r2SCAN+rVV10 predicts that Ni<sub>2</sub>GaAs [Pmn2<sub>1</sub>] has a total magnetic moment per atom of 0.00 μB/atom. r2SCAN+rVV10 gives iron(II) thiocyanate [C2/m] a ΔH<sub>f</sub> of 0.13 eV/atom. r²SCAN predicts that Ga<sub>5</sub>Ge<sub>3</sub> [C2/m] has a total magnetic moment per atom of 0.00 μB/atom. r²SCAN predicts that MnCoNi3Be2Si [P-4m2] has a ΔH<sub>f</sub> of -0.43 eV/atom.